Formula	Symmetry	Functional	Remark	Result
rhombohedral LuLiO2	R-3m	r²SCAN	-	net magnetic moment μ 0.00 μ_B/atom
YMgScZrO6	R3	r²SCAN	-	ρ 4.70 g/cm^3; E_coh per atom 6.85 eV per atom
triclinic NiGeRuO5	P-1	r2SCAN+U	-	volume 9.9 Å3/atom
rhombohedral EuRbS2	R-3m	r²SCAN	the magnetic order is undecided	net magnetic moment μ 1.50 μ_B/atom
CrRh3O6	P2/c	r2SCAN+U	-	volume 10.1 Å3/atom
TaPd2Se4	C2/m	r2SCAN+rVV10	-	volume 22.0 Å3/atom
β-Ca3N2	-	a fit to the RPA's screening (on r2SCAN's bands)	-	range-separation parameter μ 1.27 Å⁻¹
orthorhombic PtFeSi2	Pmn2_1	GGA-PBEsol	-	modulus of rigidity 100 GPa; tensile modulus 258 GPa